When PtAl3 (space group P63/mmc) is calculated with HSE, the near-Fermi-level density of states (DOS, window half-width ≈ 0.2 eV) is 0.376 states/eV per atom. We ran HISS on SrAuZn2Ge (space group I4mm) and found that its near-Fermi-level density of states (DOS, window half-width ≈ 0.2 eV) is 0.256 states/eV per atom. When HfSnS2Te2 (space group P3m1) (+2% uniaxial strain along [11-20]) is calculated with rVV10, the near-Fermi-level density of states (DOS, window half-width ≈ 0.2 eV) is 0.295 states/eV per atom, the E_strain is 1.646 meV per atom and the uniaxial normal stress (compression negative) is 1.008 GPa. We ran GGA-PBEsol on Zn4GaGe (space group Pmmm) and found that its near-Fermi-level density of states (DOS, window half-width ≈ 0.2 eV) is 0.307 states/eV per atom, its direction-averaged Drude plasma frequency is 9.789 eV and its orientationally averaged ρλ figure of merit is 7.136 10⁻¹⁶ Ω m². We ran MS-B86bl on CoNi3Ag2 (space group P2/m) and found that its near-Fermi-level density of states (DOS, window half-width ≈ 0.2 eV) is 0.691 states/eV per atom, its degree of spin polarisation around EF is -55.75 % and its max. atomic spin moment ms is 2.045 μB. We ran SOGGA on Au4PdIn (space group C2/m) and found that its near-Fermi-level density of states (DOS, window half-width ≈ 0.2 eV) is 0.322 states/eV per atom. When Sr2Cd4AlInSi2 (space group C2) (on the lattice of Sr2Zn4AlInSi2) is calculated with r2SCAN+SOC, the near-Fermi-level density of states (DOS, window half-width ≈ 0.2 eV) is 0.207 states/eV per atom. When TaTi3C2N2 (space group I4/mmm) is calculated with mBEEF, the near-Fermi-level density of states (DOS, window half-width ≈ 0.2 eV) is 0.336 states/eV per atom. We ran HSE on Zr4CN (space group Cmmm) and found that its near-Fermi-level density of states (DOS, window half-width ≈ 0.2 eV) is 0.398 states/eV per atom, its modulus of rigidity (Hill average) is 108.2 GPa, its isotropic Young's modulus in the Voigt–Reuss–Hill (VRH) scheme is 271.1 GPa, its Voigt-Reuss-Hill Poisson ratio ν_VRH is 0.252, its longitudinal sound velocity vl (polycrystalline) is 7.044 km s⁻¹ and its transverse acoustic velocity vT in polycrystalline form is 4.056 km s⁻¹. We ran GGA-PBEsol on Sc3NiAl5 (space group P-62m) and found that its near-Fermi-level density of states (DOS, window half-width ≈ 0.2 eV) is 0.364 states/eV per atom, its modulus of rigidity (Hill average) is 69.37 GPa, its isotropic Young's modulus in the Voigt–Reuss–Hill (VRH) scheme is 168.1 GPa, its second-order elastic constant C11 is 177.3 GPa, its second-order elastic constant C12 is 51.61 GPa and its second-order elastic constant C13 is 66.00 GPa. When MnFe2In (space group Fm-3m) is calculated with PBEsol+SOC (remark: not the ground state), the near-Fermi-level density of states (DOS, window half-width ≈ 0.2 eV) is 1.303 states/eV per atom, the max. atomic spin moment ms is 2.690 μB and the maximum on-site orbital magnetic moment (absolute value) is 0.085 μB. We ran rev-vdW-DF2 on BaPt3Ag2 (space group P6/mmm) and found that its near-Fermi-level density of states (DOS, window half-width ≈ 0.2 eV) is 0.347 states/eV per atom.